First-principles data

amorphous multicomponent oxide with In, Ga and Zn cations in a mole ratio of 1:3:6, Zn atom (bonded to 5 O; 3.32 Å from the defect) at an O vacancy holding one H (charge -1; as H on metal; the missing O was bonded to 1 In, 1 Ga and 2 Zn; nearest metals Zn at 1.9 Å, Zn at 2.0 Å, Ga at 2.0 Å, In at 2.2 Å and Zn at 2.8 Å) by r²SCAN (remark: not checked against measurements; a learned potential made the glass; it may ionize in a larger cell; metals trap two of the electrons, and in HSE06 such forms are almost never as stable as charge +1; without the cell's charged background, about 0.2 eV higher per unit of positive charge; with the core hole its sign may differ) -> initial-state Zn 1s binding-energy shift (relative to its element's mean in the defect-free film) 0.11 eV, initial-state Zn 1s binding-energy shift (relative to the same atom without the defect) -0.07 eV
amorphous Ga-Zn oxide (Ga:Zn = 1:5), Zn atom (bonded to 4 O; 3.67 Å from the defect) at interstitial H (charge -1; as H on metal; nearest metals Zn at 1.8 Å, Zn at 1.8 Å, Zn at 2.6 Å, Zn at 2.8 Å and Zn at 2.8 Å) by r²SCAN (remark: not checked against measurements; a learned potential made the glass; usually not the lowest form at this charge; without the cell's charged background, about 0.2 eV higher per unit of positive charge; with the core hole its sign may differ) -> initial-state Zn 1s binding-energy shift (relative to its element's mean in the defect-free film) -0.37 eV, initial-state Zn 1s binding-energy shift (relative to the same atom without the defect) -0.13 eV